| Crystal | Space group | Case | Theory | Remark | Result |
|---|---|---|---|---|---|
| wurtzite GaN | P63mc | interstitial Mo, charge +4, atom: Ga with 4 N at 1.84 to 2.13 Å, 1 Mo at 2.44 Å and 3 Ga at 2.59 to 2.69 Å, 2.4 Å from the defect | HSE06 ΔSCF on r²SCAN geometries | such values missed their lab check, which had only other elements | Ga 2p core-level shift relative to the perfect crystal 2.22 eV |
| amorphous In-Ga-Zn-O (In:Ga:Zn = 2:3:1) | - | Ga atom (with a share of the trapped electrons; neighbours O at 1.88, 1.90 and 1.91 Å; nearest metal Ga at 2.38 Å; 2.33 Å from the defect) at interstitial H (charge -1; as a hydroxyl; nearest metals Ga at 2.1 Å, Ga at 2.3 Å, In at 2.4 Å, Zn at 2.7 Å and Zn at 3.2 Å) | HSE06 ΔSCF on r²SCAN geometries | not checked against measurements; a learned potential made the glass; the structure isn't a minimum in HSE06; metals trap two of the electrons, and in HSE06 such forms are almost never as stable as charge +1; without the cell's charged background, about 0.2 eV higher per unit of positive charge | Ga 2p core-level shift (CLS) from the mean Ga binding energy in the pristine film -0.88 eV |
| SiO2 on the polar faces of GaN | - | Ga atom (bonded to 3 O at 1.77 to 1.95 Å and 1 N at 1.95 Å; 2.4 Å from the defect's centre; 1.2 Å into the amorphous SiO2 from the interface at the N face (000-1) of GaN) at interstitial H (charge +1; 3.4 Å into the amorphous SiO2 from the interface at the N face (000-1) of GaN) in a stack | r²SCAN ΔSCF on HSE06 geometries | atoms' shifts narrowly missed their lab check; one small model of the interface; includes this model's interface dipole | Ga 2p binding energy shift referenced to the average in the interior of defect-free GaN 1.18 eV |
| Al2SiO5/GaN(0001) interface | - | Ga atom (bonded to 1 H at 1.83 Å and 4 N at 1.96 to 2.02 Å; bonded to the added H; 4.2 Å into the GaN from the interface at the N face (000-1) of GaN) at interstitial H (charge -1; 4.9 Å into the GaN from the interface at the N face (000-1) of GaN) in a stack | r²SCAN ΔSCF on HSE06 geometries | atoms' shifts narrowly missed their lab check; one small model of the interface | Ga 2p core-level shift (CLS) referenced to the same atom in the defect-free cell -0.70 eV |
| amorphous In-Ga-Zn oxide (In:Ga:Zn = 1:1:4) | - | Ga atom (with a share of the trapped electrons; neighbours O at 1.91, 1.91 and 1.93 Å; nearest metal Zn at 2.56 Å; 1.54 Å from the defect) at an O vacancy (charge 0; the missing O was bonded to 1 Ga and 2 Zn; nearest metals Ga at 1.5 Å, Zn at 1.7 Å, Zn at 2.2 Å, Zn at 3.1 Å and Zn at 3.2 Å) | r²SCAN ΔSCF | not checked against measurements; a learned potential made the glass | Ga 2p core-level shift (CLS) from the mean Ga binding energy in the pristine film -0.28 eV |
| amorphous indium-gallium oxide (2:1 In:Ga) | - | Ga atom (with a share of the trapped electrons; neighbours O at 1.90, 1.92 and 1.92 Å; nearest metal Ga at 2.60 Å; 2.77 Å from the defect) at an O vacancy holding one H (charge -1; as H on metal; the missing O was bonded to 1 In and 2 Ga; nearest metals Ga at 1.8 Å, Ga at 2.0 Å, In at 2.4 Å, Ga at 2.8 Å and In at 3.1 Å) | HSE06 ΔSCF on r²SCAN geometries | not checked against measurements; a learned potential made the glass; it may ionize in a larger cell; metals trap two of the electrons, and in HSE06 such forms are almost never as stable as charge +1; without the cell's charged background, about 0.2 eV higher per unit of positive charge | Ga 2p core-level shift (CLS) from the mean Ga binding energy in the pristine film -0.54 eV |
| non-crystalline SiO2 layer over a non-crystalline InGaZnO4 underlayer | - | Ga atom (bonded to 4 O at 1.83 to 1.90 Å; 2.4 Å from the defect's centre; 6.0 Å into the amorphous InGaZnO4 from the other interface) at an O vacancy with added H (charge +3; 6.3 Å into the amorphous InGaZnO4 from the interface) in a stack | PBEsol ΔSCF on HSE06 geometries | atoms' shifts narrowly missed their lab check; one small model of the interface; includes a wider rearrangement of the stack; an unsure alignment; atoms move off their sites; the passivant doesn't stay bonded at the defect | Ga 2p core-level shift with respect to the mean binding energy in the interior of a-InGaZnO4 without the defect 0.56 eV; initial-state part of ΔEB(Ga 2p) w.r.t. the mean EB of interior sites in amorphous InGaZnO4 with the defect absent 0.58 eV; Ga 2p final-state shift, referenced to the mean peak position in the interior of the pristine amorphous InGaZnO4 -0.02 eV |
| rutile TiO2 | #136 | Ga substitutional on Ti neighboring a Mg substitutional on Ti, charge -3, atom: Ga with 6 O at 1.93 to 2.00 Å, part of the defect | HSE06 ΔSCF on r²SCAN geometries | such values missed their lab check, which had only other elements | Ga 2p core-level shift with respect to Ga_Ti in the -1 charge state -0.11 eV |